Calculated properties

[vdW-DF] HfTiPtSe6 (P3m1), +1.5% biaxial strain in the (0001) plane: density of states within about 0.2 eV of the Fermi level = 0.206 states/eV per atom